Computed values

Crystal; Space group; Method; Result
monoclinic ordered MgTe0.5S0.5; Cm; B3PW91; calculated band gap 2.8 eV
orthorhombic Zr2ZnN; Cmcm; WC; density of states within about 0.2 eV of the Fermi level 0.502 states/eV per atom